DFT results

| crystal | symmetry | system | method | remark | binding energy (positive if they attract) [eV] |
|---|---|---|---|---|---|
| Mo | Im-3m | Ru-Cl complex formed by replacing two Mo atoms with one Ru and one Cl, 108-site supercell, pair separation 3.25 Å, lattice-site separation 3.15 Å, 2 common host neighbors | RPBE on rescaled r²SCAN geometries | the same calculation in r2SCAN missed its lab check on indium's pairs in Cu and Ag | 0.270 |